Computed values

[HSE06 on r²SCAN geometries] amorphous InGaZnO4 (a-InGaZnO4), O atom (bonded to 2 In and 2 Zn; 3.98 Å from the defect) at interstitial H (charge -1; as a hydroxyl; nearest metals Zn at 2.4 Å, Zn at 2.5 Å, Ga at 2.5 Å, Ga at 2.5 Å and In at 2.8 Å) (remark: such values missed their lab check; a learned potential made the glass; metals trap two of the electrons, and in HSE06 such forms are almost never as stable as charge +1): nuclear quadrupole coupling constant C_Q of ¹⁷O = 3.64 MHz